Calculated properties

crystal & symmetry & case & functional & remark & result \\
\hline
the gas-phase ion-pair formation e⁻ + CF2Br2 → CFBr2⁺ + F⁻ + e⁻ & - & - & r²SCAN-D4//ωB97X-D3(BJ) & not checked against measurements & thermochemical threshold at 0 K 9.45 eV \\
monoclinic hafnium(IV) oxide & - & Fe at an interstitial site (Fe(i)), charge +2, spin 2, about Ci symmetry, nucleus: Hf with 7 O at 2.03 to 2.24 Å, 3.79 Å from the atom with the most spin, mean of 2 alike & DD-PBE0 on HSE06 geometries & - & net unpaired spin inside the atomic Voronoi polyhedron 0.004 electrons \\
hydroxylated tetragonal SrTiO3(001), SrO-ended, with 3.3 OH that bridge two Sr and 3.3 lattice OH per nm² & - & etch step *Sr + *OH + HF(g) → *Sr-F + H2O(g) (HF turning OH into H2O, with its F going to Sr), surface area of 1.21 nm² per cell & r²SCAN+rVV10 & not checked against measurements; the surface is metastable, as it has a lower form & energy of reaction between the separated reactants and the separated products -0.06 eV; energy of reaction at the most favorable site found, from isolated reactants to desorbed products -0.80 eV; reaction energy with products still adsorbed, relative to the separated reactants -1.42 eV \\
amorphous In-Ga oxide (In:Ga = 1:1) & - & O atom (bonded to 2 In and 2 Ga at 1.89 to 2.51 Å), defect-free, quenched sample 2 & r²SCAN with semicore states & such values missed their lab check; a learned potential made the glass & ¹⁷O quadrupole coupling constant (C_Q) -3.11 MHz \\
TiSi2 & Cmcm & antisite disorder, long-range order parameter 0.75, where 1 is ordered and 0 random & GGA-PBEsol & - & density ρ 4.02 g/cm^3; volume change relative to the perfect crystal with the same number of lattice sites (uncertainty at least 0.5 percentage points) 2.8 % \\
a-In–Ga–Zn–O with cation ratio In:Ga:Zn = 1:1:4 & - & O atom (neighbours Ga at 1.82 Å (which has 4 O), Zn at 1.94 Å (4 O), Zn at 2.02 Å (4 O); 2.57 Å from the defect) at interstitial H (charge -1; as H on metal; nearest metals Zn at 1.6 Å, Zn at 1.8 Å, In at 2.9 Å, Zn at 3.0 Å and In at 3.3 Å) & LAK on r²SCAN geometries & such values missed their lab check; a learned potential made the glass; usually not the lowest form at this charge & ¹⁷O quadrupole coupling constant (C_Q) 4.51 MHz; EFG tensor asymmetry 0.64 \\
a-SiO2 (4.1 OH/nm²) & - & reaction O-H* + Ru(EtCp)(dmpd) → O-Ru(EtCp)* + Hdmpd (Ru(EtCp)(dmpd) = (2,4-dimethylpentadienyl)(ethylcyclopentadienyl)ruthenium) at a full inhibitor layer of butylphosphonic acid (bound by BuPO3H2 + OH* → PC4H10O3* + H2O; 3.4 per nm²), less one molecule per cell,, A = 1.45 nm² per cell & ωB97M-V//r²SCAN+rVV10 & not checked against measurements; one patch of a glass that a learned potential made; the slab has a lower form & final-state energy with products adsorbed, relative to reactants at infinite separation 0.56 eV; E(separated products) − E(separated reactants) 0.69 eV \\
palladous bromide & C2/c & - & optB88-vdW//rev-vdW-DF2 & not checked against measurements; counts from a falsely ferromagnetic state of an element; has imaginary modes & formation energy (from solid Pd and Br₂ gas) -0.56 eV atom⁻¹ \\
Mo in place of one Si atom 5.1 Å below the Si-terminated PtSi(011) surface & - & axes b < a < c & BEEF-vdW on rescaled rev-vdW-DF2 geometries & the same calculation in rev-vdW-DF2 missed its lab check on pure metals & substitutional formation energy E_form (Mo supplied by solid molybdenum, Si removed to solid silicon) 3.06 eV \\
isolated neutral H–Mg atom pair & - & lowest state found, head-on (180° c.m. scattering), c.m. energies & scalar-relativistic r²SCAN & not checked against measurements & closest-approach distance at 1 eV 1.187 Å; closest-approach distance at 3 eV 1.071 Å; closest-approach distance at 10 eV 0.856 Å; closest-approach distance at 30 eV 0.591 Å; closest-approach distance at 100 eV 0.3435 Å; closest-approach distance at 300 eV 0.2043 Å \\
Zr4Al3 & P6/mmm & Al-on-Zr antisite defect (Al(Zr)), mult. 2, site sym. 6mm & r²SCAN + dilute-defect thermodynamics & not checked against measurements; uses lower magnetic states in which it wasn't relaxed & effective formation energy at 300 °C in the stoichiometric crystal 1.67 eV; effective defect formation energy E_f,eff from the local Arrhenius slope of concentration at 300 °C, off-stoichiometric with 0.2 at.% excess Al 0.07 eV; effective defect formation energy E_f,eff from the local Arrhenius slope of concentration at 300 °C, off-stoichiometric with 0.2 at.% excess Zr 3.26 eV \\
neutral Y–O bond hydrolysis in YCl2(H2O)–OY(OH)2(H2O) (Y2O3 cluster model) in water & - & neat H₂O, hydrolytic route, 3 added explicit H₂O & r²SCAN-D4/SMD//B3LYP-D4 & this method missed its lab check; includes the metal's uptake of water; the metal may hold too few waters; forms with a further bridge, which can be much lower, were left out & free energy of the pre-reaction complex with respect to the isolated reactants at 25 °C -90.1 kJ mol⁻¹; Gibbs free energy of activation for Y–O bond cleavage at 25 °C relative to the separated reactants -55.9 kJ mol⁻¹; relative Gibbs energy of the post-reaction complex (25 °C, separated reactants as zero) -74.4 kJ mol⁻¹ \\